DFT results

r2SCAN meta-GGA predicts that CuAl5S8 (100) (No. 111) has a surface energy γ of 0.4 J/m2.
r2SCAN meta-GGA predicts that Pd4InGe (011) (No. 26) has a surface energy γ of 1.3 J/m2.
r2SCAN meta-GGA gives MnBe3 (111) (No. 123) a surface energy γ of 2.5 J/m2.
r2SCAN+rVV10 gives Ho2O2Se (01-11) (No. 164) a surface energy γ of 0.9 J/m2.
r2SCAN+rVV10 gives Sr3Ga2As4 (010) (No. 15) a surface energy γ of 0.7 J/m2.
r2SCAN meta-GGA gives ThCr2Si2-type SrPd2Sb2 (103) a surface energy γ of 0.5 J/m2.
r2SCAN meta-GGA gives the (31-1) surface of Pr2Rh2Cu (C2/c) a surface energy γ of 1.2 J/m2.
r2SCAN+rVV10 gives Y7Cu2Te2 (010) (No. 44) a surface energy γ of 1.0 J/m2.
r2SCAN meta-GGA predicts that a (011) slab of Ag2SiO3 (silver metasilicate) (No. 19) has a surface energy γ of 0.7 J/m2.